Computed values

Task: estimate the MS0 result for Zr₂N [Pnnm].
Answer: density of states within about 0.2 eV of the Fermi level 0.464 states/eV per atom

Task: estimate the PBEsol result for LaTaAs₂ [R-3m].
Answer: density of states within about 0.2 eV of the Fermi level 0.397 states/eV per atom, mean Fermi velocity 4.206 10⁵ m/s, shear modulus (Hill average) 54.93 GPa, Young's modulus (Hill average) 141.9 GPa, elastic constant C11 180.8 GPa and elastic constant C12 63.22 GPa